Crystal & Symmetry & Method & Re ε_r at 633 nm wavelength & Imaginary permittivity ε″ at 633 nm \\
\hline
PdMg5 & Pmma, no. 51 & r²SCAN & -24 & 13 \\